Computed values

Formula, Symmetry, Functional, Density of states within about 0.2 eV of the Fermi level [states/eV per atom]
Ca₃LaPd₄, P4/mmm, PBEsol+SOC, 0.359